Simulation summary

According to DFT (r2SCAN), K2IrBr6 (C2/m) has a magnetic moment per atom of 0.11 Bohr magnetons per atom. At the v2-sregTM level, trigonal NiTa2S4 (P-3m1, No. 164) shows a magnetic moment per atom of 0.18 Bohr magnetons per atom. At the DFT (r2SCAN) level, Li2Sc2Ti3RuO12 (P1) shows a magnetic moment per atom of 0.10 Bohr magnetons per atom. According to DFT (r2SCAN), the cubic AlCoIrMn (110) surface (F-43m, No. 216) (4.1 Å thick) (remark: doubtful) has a magnetic moment per atom of 1.59 Bohr magnetons per atom.